DFT results

| formula | case | functional | remark | result |
|---|---|---|---|---|
| shorted capacitor of monoclinic (P21/c) ZrO2 (001) between Si-ended CoSi2(001) electrodes | 8 cation planes thick, clamped to the polar phase's lattice, twofold axis a along the polar phase's long axis, fluorite-type CoSi2 strained to fit the film, abrupt single-domain model | PBEsol on r²SCAN+rVV10 geometries | the same calculation in HSE06 missed its lab check | Schottky barrier for electrons, averaged over the two electrodes 0.50 eV; average p-type Schottky barrier height of the two interfaces 3.20 eV |
| TiC(001)/P4mm-KNbO3(001)/TiC(001) capacitor under short-circuit boundary conditions | 17 cation planes thick, ending in KO, rock-salt TiC strained to fit the film, abrupt single-domain model | HSE06 band edges on the r²SCAN+rVV10 line-up | this method missed its lab check; the electrode is strained by up to 8.1%; sensitive to the k-mesh; carriers spilled into the film in r2SCAN+rVV10, so barriers and fields reflect a pinned band edge, not the interface | electron injection barrier at the electrode from which the polarization points away 0.47 eV; electron barrier Φe at the interface with positive bound polarization charge -0.28 eV; depth of the valence-band maximum below the electrode Fermi level (P away from the interface) 2.43 eV; hole barrier Φh at the interface with positive bound polarization charge 3.18 eV |
| shorted FeCAP made of (001)-oriented Pca21 Hf0.5Zr0.5O2 and W(110) electrodes | 8 cation planes thick, ordered alloy, bcc W strained to fit the film, abrupt single-domain model, polarization counted from cubic fluorite, with 1/6 O removed for each outermost cation at its top interface, polarized toward the top interface | LDA on r²SCAN+rVV10 geometries | the same calculation in HSE06 missed its lab check | electron injection barrier at the electrode from which the polarization points away 1.31 eV; electron barrier Φe at the interface with positive bound polarization charge 1.41 eV; depth of the valence-band maximum below the electrode Fermi level (P away from the interface) 2.69 eV; hole barrier Φh at the interface with positive bound polarization charge 2.59 eV |
| capacitor at V = 0 (film: wurtzite GaN (0001), both electrodes: CoSi2 (111) with Si termination) | 8 cation planes thick, fluorite-type CoSi2 strained to fit the film, abrupt single-domain model | LDA on r²SCAN+rVV10 geometries | the same calculation in HSE06 missed its lab check; an electrode reconstructed; a band edge is near the Fermi level in r2SCAN+rVV10, so carriers may spill into the film; in GaN, electron barriers came out too high and hole barriers too low | electron injection barrier at the electrode from which the polarization points away 0.07 eV; electron barrier Φe at the interface with positive bound polarization charge 0.89 eV; depth of the valence-band maximum below the electrode Fermi level (P away from the interface) 1.88 eV; hole barrier Φh at the interface with positive bound polarization charge 1.06 eV |
| w-AlN(0001) capacitor (Ag(110) electrodes, shorted, V = 0) | 8 cation planes thick, fcc Ag strained to fit the film, abrupt single-domain model | RPBE on r²SCAN+rVV10 geometries | the same calculation in HSE06 missed its lab check; the electrode is strained by up to 7.0%; an electrode reconstructed | electron injection barrier at the electrode from which the polarization points away 3.48 eV; electron barrier Φe at the interface with positive bound polarization charge 2.17 eV; depth of the valence-band maximum below the electrode Fermi level (P away from the interface) 0.82 eV; hole barrier Φh at the interface with positive bound polarization charge 2.13 eV |
| capacitor at V = 0 (film: wurtzite AlN (0001), both electrodes: NiSi2 (001) with Si termination) | 8 cation planes thick, fluorite-type NiSi2 strained to fit the film, abrupt single-domain model | LDA on r²SCAN+rVV10 geometries | the same calculation in HSE06 missed its lab check; an electrode reconstructed | electron injection barrier at the electrode from which the polarization points away 1.26 eV; electron barrier Φe at the interface with positive bound polarization charge 1.91 eV; depth of the valence-band maximum below the electrode Fermi level (P away from the interface) 3.08 eV; hole barrier Φh at the interface with positive bound polarization charge 2.43 eV |
| w-GaN(0001) capacitor (Pd(111) electrodes, shorted, V = 0) | 8 cation planes thick, fcc Pd strained to fit the film, abrupt single-domain model | LDA on r²SCAN+rVV10 geometries | the same calculation in HSE06 missed its lab check; in GaN, electron barriers came out too high and hole barriers too low | electron injection barrier at the electrode from which the polarization points away 1.31 eV; electron barrier Φe at the interface with positive bound polarization charge 1.09 eV; depth of the valence-band maximum below the electrode Fermi level (P away from the interface) 0.66 eV; hole barrier Φh at the interface with positive bound polarization charge 0.89 eV |
| (001) slab of Hf0.5Zr0.5O2 in the monoclinic P21/c phase between shorted Mo(110) capacitor plates | 8 cation planes thick, ordered alloy, clamped to the polar phase's lattice, twofold axis a along the polar phase's long axis, bcc Mo strained to fit the film, abrupt single-domain model | RPBE on r²SCAN+rVV10 geometries | the same calculation in HSE06 missed its lab check | Schottky barrier for electrons, averaged over the two electrodes 0.93 eV; average p-type Schottky barrier height of the two interfaces 3.00 eV |
| TiN(001)/P4mm-BaTiO3(001)/TiN(001) capacitor under short-circuit boundary conditions | 17 cation planes thick, ending in BaO, rock-salt TiN strained to fit the film, abrupt single-domain model | TASK on r²SCAN+rVV10 geometries | the same calculation in HSE06 missed its lab check; the electrode is strained by up to 6.1%; carriers spilled into the film in r2SCAN+rVV10, so barriers and fields reflect a pinned band edge, not the interface | electron injection barrier at the electrode from which the polarization points away -0.45 eV; electron barrier Φe at the interface with positive bound polarization charge 0.03 eV; depth of the valence-band maximum below the electrode Fermi level (P away from the interface) 3.08 eV; hole barrier Φh at the interface with positive bound polarization charge 2.60 eV |
| a shorted capacitor of wurtzite Al0.67Sc0.33N (0001) between W(110) electrodes | 8 cation planes thick, ordered alloy with zigzag chains of the rarer cation, bcc W strained to fit the film, abrupt single-domain model | LDA on r²SCAN+rVV10 geometries | the same calculation in HSE06 missed its lab check | electron injection barrier at the electrode from which the polarization points away 0.73 eV; electron barrier Φe at the interface with positive bound polarization charge 1.18 eV; depth of the valence-band maximum below the electrode Fermi level (P away from the interface) 2.09 eV; hole barrier Φh at the interface with positive bound polarization charge 1.63 eV |
| a shorted capacitor of wurtzite Al0.67Sc0.33N (0001) between Pt(111) electrodes | 8 cation planes thick, ordered alloy with zigzag chains of the rarer cation, fcc Pt strained to fit the film, abrupt single-domain model, with 2/3 N added for each outermost cation at its top interface, polarized away from the top interface | LDA on r²SCAN+rVV10 geometries | the same calculation in HSE06 missed its lab check; an electrode reconstructed | electron injection barrier at the electrode from which the polarization points away 1.94 eV; electron barrier Φe at the interface with positive bound polarization charge 1.75 eV; depth of the valence-band maximum below the electrode Fermi level (P away from the interface) 0.79 eV; hole barrier Φh at the interface with positive bound polarization charge 0.98 eV |
| shorted capacitor of monoclinic (P21/c) ZrO2 (001) between Ti-ended TiN(111) electrodes | 8 cation planes thick, clamped to the polar phase's lattice, twofold axis a along the polar phase's long axis, rock-salt TiN strained to fit the film, abrupt single-domain model | LDA on r²SCAN+rVV10 geometries | the same calculation in HSE06 missed its lab check | Schottky barrier for electrons, averaged over the two electrodes 0.30 eV; average p-type Schottky barrier height of the two interfaces 3.36 eV |
| VN(001)/P4mm-BaTiO3(001)/VN(001) capacitor under short-circuit boundary conditions | 17 cation planes thick, ending in BaO, rock-salt VN strained to fit the film, abrupt single-domain model | LDA on r²SCAN+rVV10 geometries | the same calculation in HSE06 missed its lab check; carriers spilled into the film in r2SCAN+rVV10, so barriers and fields reflect a pinned band edge, not the interface | electron injection barrier at the electrode from which the polarization points away -0.45 eV; electron barrier Φe at the interface with positive bound polarization charge 0.03 eV; depth of the valence-band maximum below the electrode Fermi level (P away from the interface) 2.24 eV; hole barrier Φh at the interface with positive bound polarization charge 1.75 eV |
| short-circuited Ir(001)/BaTiO3(001)/Ir(001) capacitor with a tetragonal P4mm film | 16 cation planes thick, ending in TiO2 below and BaO above, fcc Ir strained to fit the film, abrupt single-domain model, polarized toward the top interface | TASK on r²SCAN+rVV10 geometries | the same calculation in HSE06 missed its lab check | electron injection barrier at the electrode from which the polarization points away 0.59 eV; electron barrier Φe at the interface with positive bound polarization charge 1.18 eV; depth of the valence-band maximum below the electrode Fermi level (P away from the interface) 2.04 eV; hole barrier Φh at the interface with positive bound polarization charge 1.45 eV |
| (0001)-oriented wurtzite-type GaN between W-terminated WN(0001) electrodes at zero bias | 8 cation planes thick, NiAs-type WN strained to fit the film, single domain | LDA on r²SCAN+rVV10 geometries | the same calculation in HSE06 missed its lab check; an interface reacted; carriers spilled into the film in r2SCAN+rVV10, so barriers and fields reflect a pinned band edge, not the interface; in GaN, electron barriers came out too high and hole barriers too low | electron injection barrier at the electrode from which the polarization points away -0.43 eV; electron barrier Φe at the interface with positive bound polarization charge 0.09 eV; depth of the valence-band maximum below the electrode Fermi level (P away from the interface) 2.38 eV; hole barrier Φh at the interface with positive bound polarization charge 1.86 eV |
| TiN(001)/P4mm-PbTiO3(001)/TiN(001) capacitor under short-circuit boundary conditions | 16 cation planes thick, ending in TiO2 below and PbO above, rock-salt TiN strained to fit the film, abrupt single-domain model, polarized toward the top interface | spin-polarized r²SCAN+rVV10 on geometries relaxed without spin | the same calculation in HSE06 missed its lab check; the electrode is strained by up to 8.1%; sensitive to the k-mesh; carriers spilled into the film in r2SCAN+rVV10, so barriers and fields reflect a pinned band edge, not the interface | electron injection barrier at the electrode from which the polarization points away -0.05 eV; electron barrier Φe at the interface with positive bound polarization charge -0.20 eV; depth of the valence-band maximum below the electrode Fermi level (P away from the interface) 2.08 eV; hole barrier Φh at the interface with positive bound polarization charge 2.23 eV |
| short-circuited Pt(001)/BaTiO3(001)/Pt(001) capacitor with a tetragonal P4mm film | 17 cation planes thick, ending in BaO, at -2% biaxial strain, fcc Pt strained to fit the film, abrupt single-domain model | PBEsol with a finer k-mesh on r²SCAN+rVV10 geometries | the same calculation in HSE06 missed its lab check; a band edge may be pinned at the Fermi level | electron injection barrier at the electrode from which the polarization points away 0.30 eV; electron barrier Φe at the interface with positive bound polarization charge 0.76 eV; depth of the valence-band maximum below the electrode Fermi level (P away from the interface) 1.58 eV; hole barrier Φh at the interface with positive bound polarization charge 1.11 eV |
| shorted FeCAP made of (001)-oriented Pca21 HfO2 and Al(111) electrodes | 8 cation planes thick, fcc Al strained to fit the film, abrupt single-domain model, polarization counted from cubic fluorite | LDA on r²SCAN+rVV10 geometries | the same calculation in HSE06 missed its lab check; the electrode is strained by up to 7.3% | electron injection barrier at the electrode from which the polarization points away 1.42 eV; electron barrier Φe at the interface with positive bound polarization charge 1.48 eV; depth of the valence-band maximum below the electrode Fermi level (P away from the interface) 2.87 eV; hole barrier Φh at the interface with positive bound polarization charge 2.80 eV |
| a shorted capacitor of polar (Pca21) Hf0.5Zr0.5O2 (111) between Co(0001) electrodes | 6 cation planes thick, ordered alloy, hcp Co strained to fit the film, abrupt single-domain model, polarization counted from cubic fluorite | RPBE on r²SCAN+rVV10 geometries | the same calculation in HSE06 missed its lab check | electron injection barrier at the electrode from which the polarization points away 1.45 eV; electron barrier Φe at the interface with positive bound polarization charge 1.44 eV; depth of the valence-band maximum below the electrode Fermi level (P away from the interface) 2.69 eV; hole barrier Φh at the interface with positive bound polarization charge 2.70 eV |
| shorted FeCAP made of (111)-oriented Pca21 Hf0.5Zr0.5O2 and Ru(0001) electrodes | 6 cation planes thick, ordered alloy, hcp Ru strained to fit the film, abrupt single-domain model, polarization counted from cubic fluorite, with 1/2 O removed for each outermost cation at its top interface, polarized away from the top interface | PBEsol with a finer k-mesh on r²SCAN+rVV10 geometries | the same calculation in HSE06 missed its lab check | electron injection barrier at the electrode from which the polarization points away 1.35 eV; electron barrier Φe at the interface with positive bound polarization charge 1.71 eV; depth of the valence-band maximum below the electrode Fermi level (P away from the interface) 2.65 eV; hole barrier Φh at the interface with positive bound polarization charge 2.29 eV |
| short-circuited MoSi2(110)/wurtzite GaN(0001)/MoSi2(110) capacitor | 8 cation planes thick, tetragonal MoSi2 strained to fit the film, single domain | r²SCAN+rVV10 | the same calculation in HSE06 missed its lab check; the electrode is strained by up to 5.8%; an electrode reconstructed; an interface reacted; in GaN, electron barriers came out too high and hole barriers too low | electron injection barrier at the electrode from which the polarization points away 0.73 eV; electron barrier Φe at the interface with positive bound polarization charge 1.38 eV; depth of the valence-band maximum below the electrode Fermi level (P away from the interface) 1.58 eV; hole barrier Φh at the interface with positive bound polarization charge 0.92 eV |
| a shorted capacitor of wurtzite Al0.67Sc0.33N (0001) between Pd(111) electrodes | 8 cation planes thick, ordered alloy with zigzag chains of the rarer cation, fcc Pd strained to fit the film, abrupt single-domain model | HSE06 band edges on the r²SCAN+rVV10 line-up | this method missed its lab check | electron injection barrier at the electrode from which the polarization points away 2.37 eV; electron barrier Φe at the interface with positive bound polarization charge 2.10 eV; depth of the valence-band maximum below the electrode Fermi level (P away from the interface) 1.77 eV; hole barrier Φh at the interface with positive bound polarization charge 2.04 eV |
| short-circuited Ag(001)/BaTiO3(001)/Ag(001) capacitor with a tetragonal P4mm film | 17 cation planes thick, ending in TiO2, fcc Ag strained to fit the film, abrupt single-domain model | LDA on r²SCAN+rVV10 geometries | the same calculation in HSE06 missed its lab check; sensitive to the k-mesh; sensitive to spin; carriers spilled into the film in r2SCAN+rVV10, so barriers and fields reflect a pinned band edge, not the interface | electron injection barrier at the electrode from which the polarization points away -0.22 eV; electron barrier Φe at the interface with positive bound polarization charge -0.28 eV; depth of the valence-band maximum below the electrode Fermi level (P away from the interface) 1.96 eV; hole barrier Φh at the interface with positive bound polarization charge 2.02 eV |
| a shorted capacitor of polar (Pca21) HfO2 (001) between C-ended TaC(111) electrodes | 8 cation planes thick, rock-salt TaC strained to fit the film, single domain, polarization counted from cubic fluorite | PBEsol on r²SCAN+rVV10 geometries | the same calculation in HSE06 missed its lab check; an electrode reconstructed; an interface reacted | electron injection barrier at the electrode from which the polarization points away 2.39 eV; electron barrier Φe at the interface with positive bound polarization charge 2.80 eV; depth of the valence-band maximum below the electrode Fermi level (P away from the interface) 2.13 eV; hole barrier Φh at the interface with positive bound polarization charge 1.71 eV |
| shorted FeCAP made of (001)-oriented Pca21 Hf0.5Zr0.5O2 and Al(111) electrodes | 8 cation planes thick, ordered alloy, fcc Al strained to fit the film, abrupt single-domain model, polarization counted from cubic fluorite | RPBE on r²SCAN+rVV10 geometries | the same calculation in HSE06 missed its lab check; the electrode is strained by up to 6.9% | electron injection barrier at the electrode from which the polarization points away 1.32 eV; electron barrier Φe at the interface with positive bound polarization charge 1.33 eV; depth of the valence-band maximum below the electrode Fermi level (P away from the interface) 2.81 eV; hole barrier Φh at the interface with positive bound polarization charge 2.80 eV |
| TiC(001)/P4mm-BaTiO3(001)/TiC(001) capacitor under short-circuit boundary conditions | 16 cation planes thick, ending in TiO2 below and BaO above, rock-salt TiC strained to fit the film, abrupt single-domain model, polarized away from the top interface | HSE06 band edges on the r²SCAN+rVV10 line-up | this method missed its lab check; the electrode is strained by up to 8.2%; sensitive to the k-mesh; carriers spilled into the film in r2SCAN+rVV10, so barriers and fields reflect a pinned band edge, not the interface | electron injection barrier at the electrode from which the polarization points away 0.24 eV; electron barrier Φe at the interface with positive bound polarization charge 0.26 eV; depth of the valence-band maximum below the electrode Fermi level (P away from the interface) 3.09 eV; hole barrier Φh at the interface with positive bound polarization charge 3.07 eV |
| capacitor at V = 0 (film: wurtzite Al0.67Sc0.33N (0001), both electrodes: IrAl (001) with Al termination) | 8 cation planes thick, ordered alloy with zigzag chains of the rarer cation, CsCl-type IrAl strained to fit the film, abrupt single-domain model | spin-polarized r²SCAN+rVV10 on geometries relaxed without spin | the same calculation in HSE06 missed its lab check; the electrode is strained by up to 5.7% | electron injection barrier at the electrode from which the polarization points away 0.31 eV; electron barrier Φe at the interface with positive bound polarization charge 1.60 eV; depth of the valence-band maximum below the electrode Fermi level (P away from the interface) 3.12 eV; hole barrier Φh at the interface with positive bound polarization charge 1.84 eV |
| w-AlN(0001) capacitor (Al(111) electrodes, shorted, V = 0) | 6 cation planes thick, fcc Al strained to fit the film, abrupt single-domain model | RPBE on r²SCAN+rVV10 geometries | the same calculation in HSE06 missed its lab check; the film is so thin that its interfaces distort its middle; an electrode reconstructed | electron injection barrier at the electrode from which the polarization points away 1.92 eV; electron barrier Φe at the interface with positive bound polarization charge 2.01 eV; depth of the valence-band maximum below the electrode Fermi level (P away from the interface) 2.42 eV; hole barrier Φh at the interface with positive bound polarization charge 2.33 eV |
| short-circuited Ag(001)/KNbO3(001)/Ag(001) capacitor with a tetragonal P4mm film | 16 cation planes thick, ending in NbO2 below and KO above, fcc Ag strained to fit the film, abrupt single-domain model, polarized toward the top interface | PBEsol on r²SCAN+rVV10 geometries | the same calculation in HSE06 missed its lab check; sensitive to the k-mesh; carriers spilled into the film in r2SCAN+rVV10, so barriers and fields reflect a pinned band edge, not the interface | electron injection barrier at the electrode from which the polarization points away -0.60 eV; electron barrier Φe at the interface with positive bound polarization charge 0.56 eV; depth of the valence-band maximum below the electrode Fermi level (P away from the interface) 2.16 eV; hole barrier Φh at the interface with positive bound polarization charge 0.99 eV |
| short-circuited Cr(001)/BaTiO3(001)/Cr(001) capacitor with a tetragonal P4mm film | 17 cation planes thick, ending in BaO, bcc Cr strained to fit the film, abrupt single-domain model, polarity named as it started | PBEsol with a finer k-mesh on r²SCAN+rVV10 geometries | the same calculation in HSE06 missed its lab check; the film lost most of its polarization as it relaxed; carriers spilled into the film in r2SCAN+rVV10, so barriers and fields reflect a pinned band edge, not the interface; rough, as the potential in the film isn't linear | electron injection barrier at the electrode from which the polarization points away -0.46 eV; electron barrier Φe at the interface with positive bound polarization charge -0.48 eV; depth of the valence-band maximum below the electrode Fermi level (P away from the interface) 2.21 eV; hole barrier Φh at the interface with positive bound polarization charge 2.23 eV |
| capacitor at V = 0 (film: wurtzite AlN (0001), both electrodes: TiN (111) with Ti termination) | 16 cation planes thick, rock-salt TiN strained to fit the film, abrupt single-domain model | PBEsol on r²SCAN+rVV10 geometries | the same calculation in HSE06 missed its lab check; sensitive to spin | electron injection barrier at the electrode from which the polarization points away 1.82 eV; electron barrier Φe at the interface with positive bound polarization charge 2.09 eV; depth of the valence-band maximum below the electrode Fermi level (P away from the interface) 2.41 eV; hole barrier Φh at the interface with positive bound polarization charge 2.13 eV |
| SrVO3/t-BaTiO3 (P4mm)/SrVO3 (001) junction with SrO-terminated electrodes at zero bias (short circuit) | 17 cation planes thick, ending in TiO2, cubic perovskite SrVO3 strained to fit the film, abrupt single-domain model | spin-polarized r²SCAN+rVV10 on geometries relaxed without spin | the same calculation in HSE06 missed its lab check; sensitive to spin; carriers spilled into the film in r2SCAN+rVV10, so barriers and fields reflect a pinned band edge, not the interface | electron injection barrier at the electrode from which the polarization points away 0.57 eV; electron barrier Φe at the interface with positive bound polarization charge -0.32 eV; depth of the valence-band maximum below the electrode Fermi level (P away from the interface) 1.65 eV; hole barrier Φh at the interface with positive bound polarization charge 2.53 eV |